With AMSET without the carriers' screening of phonons (r²SCAN's bands fitted to HSE06's, with spin-orbit coupling), we obtain for Zn2WO4 [C2/c] a μ_h (AMSET, 600 K) of 9 cm²/Vs, a peak thermoelectric power factor (PF) for holes calculated with AMSET at 600 K of 4.0 μW/(cm K²), a S (AMSET, p = 10¹⁹ cm⁻³, T = 600 K) of 363 uV/K, a dimensionless figure of merit at 600 K, optimized over hole concentration, for an assumed phonon thermal conductivity of 0.21, an AMSET-calculated p-type mobility at 600 K along the axis with the second-highest mobility of 7 cm²/Vs and a polar optical phonon scattering rate of holes in the pure crystal at 600 K of 274.5 per ps.

Calculations on Ag3In14Rh12 [P-3m1, trigonal] with Meep, on r²SCAN yield a dense L/S contrast of the mask of 96.9 % and a best focus (BF) difference between two pitches on the photomask of 5.5 nm.

With r²SCAN+D4, we obtain for Se5Ti [P2_1/m, monoclinic] a cell volume per atom of 28.7 Å3/atom.

With r²SCAN+rVV10, we obtain for CaFe2O4-type O4SrY2 a net magnetization of 0.00 Bohr magnetons per atom.

With Boltzmann equation in r²SCAN, we obtain for CdMg2O3 [P-3m1, trigonal] a coherence fraction κ_C/(κ_P + κ_C) at room temperature from r2SCAN BTE calculations of 3.74 %, an anisotropy factor κ_lat(max)/κ_lat(min) at room temperature from the BTE with the r2SCAN meta-GGA of 1.47, a r2SCAN BTE phonon thermal conductivity κ_ph in the direction of poorest heat conduction at room temperature of 7.92 W/(m K), an average relative linewidth ⟨Γ/ω⟩ at room temperature from the r2SCAN phonon Boltzmann equation of 1.88 % and a BTE-calculated mean phonon thermal conductivity κ_ph at room temperature using the r²SCAN functional of 10.41 W/(m K).

With Boltzmann equation in PET-MAD, on a structure that the potential relaxed and DFT didn't, we obtain for CdCoCuSb2Zr [R3m, rhombohedral] (temperature: 300) a proportion of lattice thermal conductivity due to interband phonon tunnelling at room temperature (Boltzmann transport, machine-learned interatomic potential) of 6.15 %, a fractional four-phonon scattering rate Γ_4/Γ_tot of heat-carrying phonons at room temperature from the Boltzmann transport equation (BTE) using an ML interatomic potential of 7.7 %, a Λ_50 at room temperature (phonon BTE, MLIP) of 21.8 nm, a 300 K lattice thermal conductivity (LTC) along a from the Peierls–Boltzmann equation using a machine-learned potential of 2.19 W/(m K), a BTE-calculated LTC along the b axis at room temperature using a machine-learning force field (MLFF) of 2.19 W/(m K) and a κ_L,c(300 K) from MLIP + phonon BTE of 1.74 W/(m K).

Calculations on PaTe5 [Cmcm, orthorhombic] with r²SCAN+rVV10 yield a ΔE_f of -0.51 eV atom⁻¹.

With r2SCAN meta-GGA, we obtain for PbGe2O6 [P-31m] an electronic contribution to the dielectric constant from r2SCAN of 5.44.

With r²SCAN+U, we obtain for Ba4FeO12SrW2 [C2/m, monoclinic] a crystal density of 7.01 g/cm³ and a signed distance to the hull of all other phases (positive above) of 13 meV per atom.

Calculations on Cd2CuISe2 [P3m1, trigonal] with r2SCAN meta-GGA yield an incompressibility of 46 GPa.

With PBEsol, with HSE06's band energies, we obtain for half-Heusler FeNbSb (carriers: electrons) a μ_n from full matrix elements, maximum over axes of 610 cm²/Vs, a weighted electron mobility μ(m*_DOS/m_e)^(3/2) of 360 cm²/Vs, an electron momentum relaxation time of 120 fs, a magnitude of the thermoelectric power α for electron doping of 10¹⁸ cm⁻³ within that model of 400 uV/K, a share of electron resistivity from LA and TA phonon scattering (nearest 5%) of 15 % and an electron density-of-states effective mass (HSE06) of 0.71 m_e.

Calculations on the (103) surface of BBe2CuSe4 [I-42m, tetragonal] with r²SCAN+rVV10 yield a specific surface energy of 0.81 J m⁻².